With r2SCAN with independent particles and HSE06's gap, at long wavelengths, we obtain for Ca4TiSn3Si4O20 (P-1) (gap: HSE06, wavelength: 589, thickness: 500) a long-wave refractive index by independent particles of 1.773 and a long-wave birefringence by independent particles of 0.052.